{"compound": "Al(CH3CH(CH2)CH3)(acac) adsorbed on Al/Ir-terminated IrAl(110)", "system": "acac: acetylacetonate", "method": "rev-vdW-DF2", "shortest adsorbate-to-substrate Al–Ir bond distance [Å]": 2.51, "shortest aluminum-aluminum bond from adsorbate to surface [Å]": 2.75, "shortest adsorbate-to-substrate C–Ir bond distance [Å]": 2.21, "shortest adsorbate-to-substrate O–Al bond distance [Å]": 1.86, "Al–C bond distance in the adsorbate [Å]": 1.97, "maximum C–C bond distance in the adsorbate [Å]": 1.54}
{"compound": "AlH2(N(CH3)3) adsorbed on Ir(111)", "method": "rev-vdW-DF2", "shortest adsorbate-to-substrate Al–Ir bond distance [Å]": 2.36, "shortest adsorbate-to-substrate H–Ir bond distance [Å]": 1.65, "Al–N bond distance in the adsorbate [Å]": 1.98, "C–N bond distance in the adsorbate [Å]": 1.49, "largest Al-H bond length inside the adsorbate [Å]": 2.02}